Simulation summary

r²SCAN gives the F₅KNaNbO(110) surface (Pna2₁, #33) an E_surf of 0.3 J/m2.
r²SCAN gives HoNbO₃ (Ima2, #46) a volume per atom of 12 Å^3/atom.
r²SCAN predicts that AlB₄Mg (Cmmm, #65) has a net magnetic moment μ of 0.0 μB/atom.
r²SCAN+rVV10 predicts that the Cl₅Ga₃O(011) surface (P2₁/c, #14) has an ionization potential (IP) of 7.2 eV.
r²SCAN predicts that CrO₄RhSr (Pnma, #62) has a ρ of 6.48 g/cm3, an E_hull (compound itself excluded from the hull) of 76 meV/atom and an E_coh of 5.27 eV per atom.
r²SCAN+U gives O₆Rh₂W (P4₂/mnm, #136) (temperature: 300) a lattice thermal conductivity along the c axis at room temperature (BTE, r2SCAN+U) of 14.30 W/(m·K).
PBEsol predicts that CoNi₃P₈ (R3̄, #148) has an Allen–Dynes logarithmic average frequency of 27.9 meV, an intrinsic London penetration depth of 65 nm, a superconducting coherence length in the clean limit of 482 nm and a product λ⟨ω²⟩ of EPC constant and mean square phonon frequency of 510 meV².
r²SCAN+DMFT at 600 K with no U on the anions gives Hf₂N₅Ti₂ (Cmcm, #63) (double counting: following, bands: r2scan, kelvin: 600, wavelength: 5000) a paramagnetic gap from the DMFT optics calculation of 0.0 eV, a R(5000 nm) from DMFT of 83 %, an α(5000 nm) from DMFT of 26.4 per μm, a DMFT optical conductivity integrated up to 0.5 eV, normalized to the band-structure value of 97 %, an α_sol (flat surface, DMFT) of 68 % and a DMFT-calculated visible light transmission (VLT) through a 10 nm metal layer of 65 %.
vdW-DF-cx gives ordered W₀.₅Mo₀.₅S₂ (P6̄m2, #187) a ρ of 6.39 g/cm3 and an E_hull (compound itself excluded from the hull) of 0 meV/atom.
r²SCAN gives ClNZn₂ (Pna2₁, #33) a heat of formation of -0.6 eV per atom.
r²SCAN+rVV10 predicts that GePb₇Te₈ (Fm3̄m, #225) has a computed electronic band gap of 0.8 eV.
r²SCAN predicts that the (001) surface of ScSbTe3 (Fddd) has an ionization potential (IP) of 4.7 eV.
r²SCAN gives CeN₂Ti (Pmmn, #59) an incompressibility of 163 GPa.
Boltzmann equation in PET-MAD, on a structure that the potential relaxed and DFT didn't predicts that Ga₅KP₆Sn (P3m1, #156) (temperature: 300) has a wave-like tunneling fraction of κL at room temperature from the Boltzmann transport equation with a machine learning potential of 0.65 %, a Γ_4ph/Γ_total of heat-carrying modes (300 K, BTE, ML potential) of 10.2 %, a MFP below which phonons contribute 50% of κ_lat at room temperature (ML potential, BTE) of 71.6 nm, a κ_lat (a axis, 300 K, MLIP-BTE) of 20.05 W/(m·K), a BTE-calculated LTC along the b axis at room temperature using a machine-learning force field (MLFF) of 20.05 W/(m·K) and a κL,c(300 K) from MLIP + phonon BTE of 4.16 W/(m·K).
r²SCAN gives Nb₅O₉Sr₂ (P4/mmm, #123) a heat of formation of -2.8 eV per atom.
r²SCAN gives RbAgAu4 (Cmmm) a computed electronic band gap of 0.0 eV.
r²SCAN gives AsPt₅Se₃ (Pc, #7) a volume per atom of 19 Å^3/atom.
Boltzmann equation in the hybrid HSE06 predicts that Rb₆Sn₆Tl₆Zn (R3̄, #148) (temperature: 300) has a mode-averaged relative phonon linewidth ⟨Γ/ω⟩ (HSE06 + BTE, 300 K) of 8.13 %.
r²SCAN predicts that Ta4ReSi3 (I4/mcm) has an upshift of the highest-wavenumber Raman line at 1% compressive linear strain of 22.9 cm^-1.
r²SCAN gives the IrTa(010) surface (Cmcm, #63) a work function Φ of 4.8 eV.
r²SCAN, of the electrons alone, at long wavelengths gives BrCaCsI₃Na (Pnma, #62) a refractive index of 1.756 and a double refraction of 0.019.
the Boltzmann equation for a metal (r²SCAN, scaled by Ziman's formula, with PBEsol's spin-orbit correction) predicts that CHf₄N₃ (Pm3̄m, #221) (spin-orbit: if heavy) has an electrical resistivity due to phonon scattering at 77 K in the Ziman approximation, using r2SCAN with any correction for spin-orbit interaction of 1.88 μΩ·cm.
Boltzmann equation in PET-MAD, on a structure that the potential relaxed and DFT didn't predicts that LiNbO2 (P63/mmc) (temperature: 300, grain: 20) has a wave-like tunneling fraction of κL at room temperature from the Boltzmann transport equation with a machine learning potential of 1.30 %, a Γ_4ph/Γ_total of heat-carrying modes (300 K, BTE, ML potential) of 12.5 %, a MFP below which phonons contribute 50% of κ_lat at room temperature (ML potential, BTE) of 16.6 nm, a κ_lat (a axis, 300 K, MLIP-BTE) of 18.01 W/(m·K), a BTE-calculated LTC along the b axis at room temperature using a machine-learning force field (MLFF) of 18.01 W/(m·K) and a κL,c(300 K) from MLIP + phonon BTE of 4.94 W/(m·K).
r²SCAN+rVV10 gives CdK₂SnTe₄ (I4̄2m, #121) a heat of formation of -0.8 eV per atom.